{"compound": "Al5As4Ga3P4", "space_group": "Cm, #8", "method": "HSE06", "density [g/cm3]": 3.588, "average nearest-neighbour interatomic distance [Å]": 2.361, "a-axis length [Å]": 13.65, "b-axis lattice constant [Å]": 7.879, "unit cell dimension c [Å]": 8.023, "lattice angle β of the conventional cell [deg]": 124.6}
{"compound": "SrHOCl", "space_group": "P63mc", "system": "Te substituting for Cl, 1 in 8", "method": "SevenNet-0+D3(BJ) (machine-learned potential)", "substitution energy [eV]": 3.47}
{"compound": "CaPdPtGe2", "space_group": "I-4m2", "system": "Au substituting for Pd, 1 in 5", "method": "PBEsol", "mean density of states in a window of roughly ±0.4 eV centred on E_F [states/eV per atom]": 0.423}
{"compound": "Mo3WZr2", "space_group": "R-3m, #166", "system": "Ti atom occupying a W lattice site, substituted fraction x = 1/4", "method": "PET-MAD-S 1.6 (machine-learned potential)", "substitution energy [eV]": -0.13}